Computed values

Compound  Symmetry  Functional  Density of electronic states g(E) within roughly 0.4 eV on either side of the Fermi level [states/eV per atom]
cubic V6MoGe  Pm-3  OFR2  0.922